Q: What does DD-r²SCAN give for a pair made of fluorine substituting for oxygen and sulfur substituting for oxygen in monoclinic hafnium oxide (space group #14) (most stable configuration of each charge state) (remark: the pair may not be bound; not checked against measurements)?
A: The lowest of the three principal elastic dipole components, charge +3, Fermi level pinned to the VBM (positive = lattice dilation) is 4.3 eV, the elastic dipole P_mid (intermediate eigenvalue, positive for outward expansion of the crystal), charge +3, E_F = VBM is 13.6 eV and the largest elastic dipole eigenvalue at charge +3, Fermi energy at the valence-band maximum (positive if the lattice expands) is 21.8 eV.

Q: What does r²SCAN ΔSCF give for a Ga atom (neighbours O at 1.89, 1.90, 1.97 and 2.01 Å; H at 1.62 Å; nearest metal Ga at 2.97 Å; 1.62 Å from the defect) at an O vacancy holding two H (charge 0; as two H on metals; the missing O was bonded to 3 Ga; nearest metals Ga at 1.7 Å, Ga at 1.9 Å, Ga at 2.0 Å, Ga at 3.2 Å and Zn at 3.2 Å) in gallium zinc oxide (amorphous, 5 Ga per 1 Zn) (remark: not checked against measurements; a learned potential made the glass; includes a lasting rearrangement of the glass)?
A: The core-electron binding energy shift ΔCEBE of Ga 2p from the Ga mean in the defect-free film is -0.32 eV.